Calculated properties

Cs4MnS4 (#137) | r2SCAN+rVV10 | d_NN(Mn–S) 2.20 Å | d_NN(Cs–S) 3.50 Å